Relaxed structures from a DFT study of interstitial Si near the interface of HfO2/SiO2 on Si(001)

They can include metastable forms and reference structures, such as a clean host or a free molecule. Learned potentials proposed many of the starting structures, and made any amorphous part.

A periodic cell (H8Hf66O260Si245, charge -1, net moment 1 μB), relaxed in HSE06:
579
Lattice="10.8885 10.8885 0 -10.8885 10.8885 0 1.0762 -0.3654 37.9438" pbc="T T T"
O -2.568 8.106 0.22
O -8.031 13.607 0.168
O 2.855 13.605 0.167
O -2.568 18.997 0.215
Si -1.423 9.256 0.262
Si -6.854 14.73 0.291
Si 4.033 14.728 0.292
Si -1.423 20.146 0.259
Si 1.599 1.719 0.423
Si 2.005 7.042 0.366
Si -6.782 9.379 0.42
Si 4.104 9.381 0.418
Si 1.596 12.606 0.422
Si 2.006 17.929 0.369
Si -3.686 6.964 0.496
Si -3.684 17.854 0.491
Si -1.713 3.562 0.618
Si -3.38 12.673 0.572
Si 7.505 12.673 0.578
Si -1.709 14.45 0.612
Si 0.243 8.133 1.539
Si 0.243 19.023 1.537
Si -8.059 10.931 1.615
Si 2.828 10.931 1.616
Si 3.023 5.451 1.711
Si -5.257 8.183 1.742
Si 5.632 8.183 1.736
Si -2.407 10.893 1.709
Si 8.482 10.892 1.71
Si -5.215 13.656 1.653
Si 5.67 13.656 1.66
Si 3.023 16.338 1.715
Si -2.582 5.374 1.798
Si -2.578 16.263 1.789
Si 0.099 2.751 1.853
Si 0.099 13.639 1.852
Si -1.104 6.782 2.985
Si -9.364 9.521 2.984
Si 1.525 9.521 2.986
Si -3.859 9.562 3.036
Si 7.03 9.559 3.035
Si -6.618 12.255 2.966
Si 4.267 12.254 2.972
Si -1.104 17.67 2.982
Si 1.556 4.149 3.056
Si -6.552 6.791 3.118
Si 4.338 6.792 3.112
Si -3.965 14.986 3.141
Si 1.555 15.036 3.06
Si -1.109 1.28 3.184
Si -3.969 4.097 3.152
Si -1.11 12.17 3.183
Si -2.547 2.693 4.424
Si 0.208 5.475 4.426
Si -7.986 8.179 4.371
Si -2.489 8.152 4.354
Si 2.906 8.178 4.369
Si -5.265 10.904 4.369
Si 5.623 10.899 4.37
Si -7.966 13.615 4.358
Si -2.548 13.586 4.419
Si 2.92 13.614 4.365
Si 0.204 16.364 4.426
Si -2.49 19.036 4.351
Si -5.254 5.455 4.524
Si -10.637 10.819 4.478
Si 0.251 10.822 4.479
Si -5.249 16.342 4.511
Si -6.613 9.533 5.74
Si 4.276 9.527 5.742
Si -1.162 4.076 5.752
Si 4.248 4.07 5.772
Si -3.839 6.824 5.784
Si 1.562 6.832 5.759
Si -1.16 9.485 5.774
Si -9.288 12.245 5.761
Si -3.917 12.244 5.758
Si 1.595 12.245 5.769
Si 6.973 12.236 5.761
Si -1.168 14.967 5.754
Si 4.241 14.957 5.785
Si -3.841 17.706 5.78
Si 1.556 17.722 5.761
Si -1.16 20.368 5.771
Si 0.208 2.709 7.102
Si -2.504 5.434 7.137
Si 2.911 5.458 7.102
Si 0.197 8.144 7.138
Si -5.239 8.18 7.111
Si 5.65 8.168 7.111
Si -7.949 10.894 7.137
Si -2.536 10.878 7.084
Si 2.939 10.888 7.137
Si 8.354 10.864 7.087
Si -5.267 13.607 7.114
Si 0.196 13.6 7.107
Si 5.624 13.6 7.115
Si -2.513 16.32 7.143
Si 2.893 16.346 7.111
Si 0.192 19.032 7.144
Si -1.178 1.339 8.44
Si 1.568 4.094 8.444
Si -3.899 4.066 8.463
Si -6.61 6.799 8.457
Si -1.152 6.792 8.504
Si 4.282 6.793 8.468
Si -9.333 9.518 8.47
Si -3.875 9.543 8.465
Si 1.556 9.513 8.474
Si 7.017 9.52 8.467
Si -1.19 12.237 8.452
Si 4.298 12.25 8.495
Si -6.591 12.259 8.497
Si -3.909 14.955 8.474
Si 1.538 14.99 8.459
Si -1.165 17.682 8.51
Si 2.937 2.769 9.818
Si 0.224 5.421 9.825
Si 5.631 5.429 9.841
Si -7.956 8.167 9.824
Si -2.536 8.172 9.829
Si 2.935 8.163 9.832
Si 0.149 10.85 9.8
Si -5.211 10.905 9.833
Si 5.679 10.881 9.824
Si 11.044 10.853 9.805
Si -2.568 13.576 9.83
Si 8.341 13.573 9.809
Si 2.926 13.654 9.798
Si 5.631 16.319 9.816
Si 8.349 8.159 9.858
Si 0.181 16.312 9.853
Si 1.536 12.252 11.041
Si 1.544 1.363 11.055
Si -1.173 4.056 11.115
Si -3.916 6.811 11.155
Si 1.569 6.796 11.185
Si 6.968 6.8 11.199
Si -6.552 9.528 11.152
Si -1.205 9.519 11.232
Si 4.337 9.519 11.164
Si 9.69 9.523 11.24
Si 7.017 12.21 11.225
Si -1.24 14.962 11.164
Si 4.291 14.978 11.214
Si 1.556 17.696 11.172
Si 4.3 4.09 11.252
Si -3.887 12.226 11.267
Si 0.155 2.636 12.417
Si -2.507 5.459 12.437
Si -7.934 10.956 12.376
Si 2.947 10.959 12.364
Si 0.125 13.52 12.387
Si 0.19 8.141 12.539
Si 2.931 16.386 12.544
Si 0.201 19.042 12.55
Si 2.948 5.504 12.584
Si -5.231 8.17 12.57
Si 5.66 8.169 12.603
Si -5.23 13.603 12.643
Si 5.657 13.58 12.562
Si -2.579 16.334 12.561
Si -2.594 10.811 12.672
Si 8.314 10.839 12.668
Si 1.486 14.917 13.638
Si 1.516 4.029 13.684
Si -9.236 9.584 13.712
Si 1.642 9.571 13.686
Si -3.817 4.092 13.802
Si -1.197 6.785 13.887
Si -6.628 12.184 13.909
Si -1.152 12.19 13.887
Si 4.263 12.2 13.88
Si 9.757 12.197 13.92
Si -1.18 17.692 13.908
Si 4.231 6.919 14.024
Si -3.906 14.998 14.023
Si 4.22 17.803 13.961
Si -3.921 9.427 14.125
Si 6.982 9.47 14.115
Si 0.018 5.165 15.029
Si -5.038 5.645 15.042
Si 2.562 13.377 14.982
Si 0.02 16.043 15.03
Si 0.548 0.169 15.132
Si 2.607 2.509 15.05
Si -2.212 2.981 15.139
Si 0.51 11.026 15.085
Si -7.627 8.755 15.191
Si 3.256 8.782 15.18
Si -5.811 10.376 15.204
Si 5.076 10.403 15.186
Si -2.196 13.827 15.181
Si 5.827 5.772 15.306
Si -2.732 7.747 15.442
Si 8.223 7.848 15.441
O 1.536 12.218 15.485
O 1.543 1.384 15.561
O -1.083 4.077 15.621
O -1.07 14.943 15.623
O -3.925 6.654 15.719
O 7.049 6.762 15.738
H 0.794 5.801 16.114
H 0.814 16.657 16.115
O 5.051 15.71 16.188
O 2.87 14.18 16.34
O 3.023 3.314 16.394
O 0.272 10.236 16.5
O -2.731 13.064 16.522
O 8.009 13.201 16.465
O 0.314 21.132 16.533
O 2.48 8.691 16.65
H -5.523 10.797 16.603
H 5.354 10.83 16.586
O 5.083 5.45 16.717
O 2.477 19.531 16.654
O -2.045 8.016 16.916
O -2.001 19.023 16.92
Si 1.257 9.384 17.488
Si 1.287 20.258 17.516
O -4.475 14.438 17.809
Si 5.178 15.541 17.792
Si 2.558 3.384 17.946
Si 2.473 14.291 17.892
O -0.845 5.912 17.968
Si -3.08 13.636 18.001
Si 7.79 13.647 18.009
O 0.966 14.889 18.044
O -0.896 16.854 17.956
O 1.034 3.974 18.057
Si 5.281 4.66 18.108
O 0.313 8.252 18.142
O 6.395 14.471 18.076
Si -1.114 7.493 18.16
Si -1.126 18.44 18.174
O 0.321 19.158 18.195
O 3.72 15.185 18.446
O -1.711 3.496 18.453
O -1.746 14.445 18.461
O 3.79 4.229 18.606
Si -0.418 4.491 18.637
O 1.909 10.303 18.647
O -8.243 12.799 18.571
O 2.608 12.836 18.554
Si -0.461 15.437 18.63
O -8.918 10.275 18.662
Si -4.582 6.219 18.887
O 7.475 12.369 18.918
O -3.462 12.491 19.037
O 5.945 5.548 19.286
O -5.196 7.686 19.272
Si -8.846 11.653 19.524
Si 2.015 11.683 19.499
O -1.822 7.773 19.612
O -1.892 18.685 19.605
O 0.528 1.246 19.871
O 0.513 12.179 19.877
O 6.651 10.098 19.973
O -4.298 10.253 20.118
O -0.208 4.728 20.203
Si 7.515 11.461 20.243
O -0.222 15.671 20.195
Si -3.4 11.559 20.351
O -1.809 11.223 20.512
O 9.102 11.172 20.478
O 2.893 11.521 20.836
Si -4.507 16.105 20.815
Si -4.403 5.085 20.893
O -8.01 11.493 20.879
Hf -4.945 8.595 20.957
Si -0.503 1.037 21.072
Si -0.515 11.965 21.08
O -3.07 15.448 21.1
Si -1.72 7.99 21.224
Si -1.677 18.916 21.205
O -3.024 4.379 21.326
Hf 6.002 8.83 21.315
O 5.278 14.972 21.408
O 6.393 6.702 21.485
O -5.622 15.107 21.459
O 7.037 12.141 21.616
O -0.468 19.822 21.561
O 3.23 5.81 21.673
O -4.577 6.519 21.691
O -0.615 8.98 21.701
O -3.82 12.272 21.724
O 3.368 16.725 21.688
O 4.148 8.27 21.838
Hf -1.18 15.398 21.839
O -0.794 2.429 21.921
Hf -1.112 4.478 21.886
O -3.138 8.491 21.911
O -0.837 13.354 21.924
O 7.879 8.609 22.037
O -1.577 17.5 22.05
O -1.58 6.576 22.064
O 1.555 7.779 22.132
O -6.626 8.334 22.06
O 1.658 18.66 22.142
O 2.868 3.185 22.203
Si 3.876 4.426 22.22
O 2.836 14.11 22.172
Si 3.926 15.29 22.201
O 0.168 11.212 22.34
Si 3.011 7.248 22.361
O 11.018 11.16 22.35
Si 3.1 18.13 22.43
O 5.418 10.297 22.584
O -5.85 10.668 22.693
Hf 3.122 11.974 22.749
Hf -7.639 11.908 22.785
Hf 0.69 9.28 23.144
O 0.402 15.747 23.15
Hf 0.722 20.144 23.132
O 0.442 4.857 23.188
O 2.602 10.02 23.276
Hf -3.294 17.583 23.326
Hf -3.314 6.656 23.365
O -8.329 10.01 23.393
Hf 6.59 11.781 23.517
Hf -4.412 11.842 23.556
O 4.877 12.844 23.574
O 1.594 12.755 23.726
O -6.005 13.06 23.714
O 1.623 1.824 23.756
O -4.406 15.965 23.83
O 3.823 4.703 23.864
O -4.383 5.009 23.907
O 3.878 15.503 23.861
O -2.024 15.809 23.947
Hf -0.403 1.554 23.962
O -1.989 4.893 24.003
O 3.35 7.294 24.037
O 5.887 7.67 24.026
Hf -0.455 12.484 23.968
O 8.433 12.887 24.012
Hf -6.372 9.256 24.116
Hf 4.438 9.262 24.143
O -2.461 12.955 24.058
O 3.376 18.1 24.09
Hf 1.875 3.825 24.192
O -4.97 7.618 24.171
Hf 1.862 14.765 24.172
O 0.597 7.867 24.671
O -0.233 10.658 24.746
Hf -0.443 16.951 24.745
O 0.594 18.734 24.657
Hf -0.437 6.062 24.77
O -2.127 7.478 24.815
O -4.567 10.172 24.822
O 10.652 10.624 24.755
O -2.142 18.369 24.791
O 6.237 10.198 24.893
Hf 5.055 5.983 24.987
Hf 7.543 14.512 25.049
Hf -3.376 14.552 25.017
Hf 5.063 16.827 25.034
O 3.725 11.237 25.095
O -7.103 11.296 25.144
O 0.128 3.097 25.276
O 0.131 14.005 25.264
O 1.393 5.522 25.501
O 6.583 12.6 25.523
O 1.395 16.404 25.468
O -4.305 12.594 25.587
Hf 4.545 13.116 25.7
Hf -6.337 13.157 25.802
O 2.716 3.063 25.94
O 2.723 13.932 25.894
O -5.275 14.976 25.949
Hf 2.172 7.353 26.017
O -7.17 8.823 26.015
O 3.73 8.811 26.049
O 5.601 14.912 26
Hf 2.184 18.246 26.011
O 6.712 6.325 26.34
O -4.168 6.289 26.387
O 3.777 6.073 26.518
O -2.256 9.793 26.548
O 8.625 9.794 26.537
O 3.767 16.948 26.542
O -1.093 6.022 26.644
O -1.093 16.913 26.617
Hf -4.038 10.688 26.722
Hf -2.575 7.607 26.8
Hf 8.316 7.612 26.79
Hf -0.343 10.465 26.795
Hf 10.55 10.456 26.798
Hf 6.848 10.676 26.752
O 1.47 0.804 26.879
O 1.293 9.154 26.888
Hf -7.842 10.504 26.912
Hf 3.038 10.508 26.932
O 1.477 11.7 26.875
O -2.887 14.675 26.92
O 1.294 20.035 26.886
O -2.886 3.773 26.954
O -0.937 12.383 27.045
O -0.947 1.482 27.061
Hf 0.94 2.741 27.167
Hf 0.951 13.64 27.158
O -6.162 11.789 27.413
O 4.698 11.843 27.363
O -4.393 8.879 27.565
O 6.513 8.863 27.572
Hf -4.365 4.94 27.936
Hf -4.375 15.828 27.887
O -0.9 18.845 28.035
O 1.963 6.936 28.085
O -0.904 7.955 28.053
O 1.953 17.819 28.078
O -0.493 3.931 28.232
O -3.595 12.026 28.2
O 7.268 12.051 28.192
O -0.49 14.829 28.215
O 2.238 3.816 28.347
O 2.254 14.704 28.328
Hf -2.009 13.41 28.381
Hf 8.886 13.402 28.402
O -5.968 14.551 28.43
Hf 3.379 5.494 28.491
O 4.91 14.613 28.538
Hf 3.392 16.393 28.512
O -2.851 6.188 28.593
O -2.854 17.082 28.553
Hf -0.924 5.878 28.767
Hf -0.924 16.772 28.751
O -5.664 6.438 28.874
O 5.225 6.41 28.857
O -8.087 9.731 28.884
O 2.781 9.74 28.892
O 10.636 10.348 28.886
O -0.251 10.359 28.877
Hf 0.84 8.534 28.985
Hf 0.852 19.421 28.98
Hf -5.277 12.756 29.212
Hf 5.601 12.794 29.21
O 0.929 1.886 29.389
Hf -5.115 8.379 29.393
Hf 5.775 8.353 29.391
O 0.934 12.785 29.377
O -3.589 14.366 29.415
O 7.306 14.358 29.438
O -5.469 10.522 29.714
O 5.409 10.503 29.659
O -7.153 12.418 29.923
O 3.738 12.415 29.92
O 0.198 6.951 30.131
O 0.185 17.849 30.124
Hf 2.368 2.99 30.215
Hf 2.37 13.887 30.204
O -1.612 12.783 30.276
O 9.274 12.768 30.295
O 2.93 5.125 30.388
O -3.505 8.248 30.379
O 7.382 8.236 30.383
O 2.885 16.025 30.394
Hf -7.282 10.389 30.542
Hf 3.619 10.388 30.536
Hf 0.013 11.4 30.587
Hf 10.903 11.389 30.596
O -1.342 4.656 30.789
O -1.339 15.548 30.777
O -6.467 8.505 30.915
O 4.43 8.501 30.91
O 0.907 9.377 30.894
O 0.933 20.264 30.894
O -5.027 13.4 31.261
O 5.869 13.379 31.268
Hf -2.956 14.143 31.396
Hf 7.937 14.134 31.415
O 1.953 0.86 31.629
O 1.951 11.745 31.62
O 1.079 3.713 31.677
O 1.077 14.586 31.679
Si -3.165 8.427 31.942
Si 7.724 8.425 31.946
Si -0.293 4.51 31.994
Si -0.292 15.393 31.984
O 3.517 3.402 32.083
O -3.807 4.927 32.106
Hf 0.28 7.878 32.138
O 3.528 14.298 32.066
O -3.803 15.826 32.096
Hf 0.285 18.764 32.135
O -1.708 7.862 32.199
O -1.705 18.753 32.201
O 2.411 7.232 32.268
O -3.411 9.967 32.337
O 7.476 9.967 32.335
O -0.998 11.003 32.285
O 9.895 10.989 32.296
O 2.408 18.118 32.274
Hf 2.529 5.206 32.457
Si -6.052 13.499 32.524
Si 4.836 13.496 32.523
Hf 2.525 16.091 32.464
O 0.363 5.829 32.636
O -3.059 12.615 32.644
O 0.365 16.713 32.624
O -7.664 9.854 32.726
O 3.226 9.853 32.716
O 7.837 12.608 32.666
O -4.364 7.601 32.763
O 6.525 7.604 32.769
Si 8.428 11.145 32.941
Si -2.465 11.154 32.931
O -6.632 12.025 32.909
O 4.248 12.026 32.905
O 4.747 5.969 32.958
Hf -6.818 7.969 32.962
Hf 4.072 7.969 32.962
Si -8.137 11.374 33.013
Si 2.745 11.371 33.005
O 4.745 16.857 32.96
O -1.086 3.597 33.111
Si -4.497 5.955 33.103
Si 6.394 5.955 33.101
O -1.089 14.488 33.105
O 0.302 8.721 33.941
O -5.453 14.207 33.867
O 5.432 14.203 33.867
O 0.306 19.605 33.938
O 1.925 0.789 34.331
O 1.922 11.672 34.326
O 2.455 5.219 34.422
O 2.449 16.105 34.429
O -3.693 5.853 34.52
O -3.689 16.738 34.517
O -2.612 10.969 34.555
O 8.277 10.956 34.565
Si -0.889 3.439 34.764
O 3.433 7.635 34.827
Si -0.889 14.33 34.756
O 3.434 18.521 34.829
O 0.634 2.889 35.121
O 0.632 13.773 35.114
O -1.256 4.906 35.322
O -1.617 7.457 35.264
O -2.08 13.4 35.285
O 8.813 13.39 35.29
O -1.249 15.798 35.317
O -1.616 18.347 35.261
O 3.493 2.528 35.361
Si 2.46 6.47 35.436
Si -0.125 8.136 35.367
O 3.492 13.41 35.359
Si -5.772 13.68 35.386
Si 5.115 13.674 35.386
Si 2.46 17.359 35.44
Si -0.123 19.025 35.366
Si 1.964 1.951 35.465
Si -2.401 6.06 35.487
O -4.677 12.464 35.53
O 6.211 12.46 35.528
Si 1.961 12.834 35.461
Si -2.396 16.949 35.483
Si -3.066 12.138 35.566
Si 7.822 12.131 35.569
O 0.955 6.995 35.738
O 0.955 17.886 35.744
O -0.085 9.211 36.618
O -5.452 14.677 36.638
O 5.436 14.671 36.639
O -0.085 20.104 36.615
O 1.874 1.246 36.921
O 2.876 5.896 36.903
O 1.872 12.132 36.919
O 2.877 16.783 36.906
O -3.033 6.001 36.983
O -3.03 16.888 36.978
O -2.738 11.672 37.069
O 8.143 11.671 37.076
H -0.155 3.625 37.235
H -5.061 9.585 37.153
H 5.823 9.589 37.151
H -0.147 14.509 37.23
O -6.794 7.885 37.902
O 4.092 7.888 37.9
